formula & space group & case & theory & result \\
\hline
scandium yttrium aluminum oxide ScYAl$_{2}$O$_{6}$ & P$\bar{3}$m1, no. 164 & (0001)-plane biaxial strain: -3% & PBE & lattice constant a 3.258 angstrom; unit-cell edge length c 11.92 angstrom; density 4.301 g/cm3; average distance from each atom to its closest neighbor 1.941 angstrom; minimum distance from O to its nearest neighbors 1.879 angstrom; maximum first-shell bond length around oxygen 1.886 angstrom \\
InGaNSb & P3m1 & -1% biaxial strain in the (0001) plane & PBEsol & lattice constant a 3.832 angstrom; unit-cell edge length c 6.657 angstrom; density 6.284 g/cm3; average distance from each atom to its closest neighbor 2.176 angstrom; minimum distance from Sb to its nearest neighbors 2.570 angstrom; maximum first-shell bond length around antimony 2.883 angstrom \\